Simulation summary

compound	symmetry	system	theory	remark	result	expt.
Fe3Ni	Fm-3m	at 3 GPa	GGA-PBEsol	-	volume per atom 10.9 A^3/atom	-
Co11Pd3	P3m1	-	GGA-PBEsol	-	net spin moment 1.41 μ_B/atom	-
BiSc2GaN4	C2/m	in the YSc2GaN4 lattice	GGA-PBE	-	computed Eg 0.88 eV	-
macedonite (PbTiO3)	-	-	GGA-PBEsol	without LO-TO splitting	top zone-centre optical mode 653 cm-1	highest zone-centre phonon = 794 cm⁻¹ (tetragonal, single crystal, A1(LO3) mode, Raman)
Pb2ZrSnO6	R3m	under 7.5 GPa pressure	TPSS	-	computed Eg 2.96 eV	-
2H-SnS2	P-3m1	-2.4% biaxial strain in the (0001) plane	PBE+D3(BJ)	-	lattice constant a 3.579 Å; cell parameter along the c axis 5.916 Å; mass density 4.625 g/cm³; average nearest-neighbour interatomic distance 2.559 Å; shortest bond length from S to its first coordination sphere 2.559 Å; maximum first-shell bond length around sulfur 2.559 Å	unstrained SnS2 (berndtite, P-3m1): density = 4.5 g/cm³ (synthetic); unstrained SnS2 (hexagonal, P-3m1): a = 3.651, c = 5.904 Å (single crystal, halogen-free vapor transport, slightly sulfur deficient, X-ray diffraction)
Mo2N	I4_1/amd	+1% (110) biaxial strain	GGA-PBE	-	lattice strain Δd/d0 of the (110) planes -0.794 %	-
Sr2HfPbO6	I4/m	-	SevenNet-l3i5 (machine-learned potential)	-	volume per atom 14.6 A^3/atom	-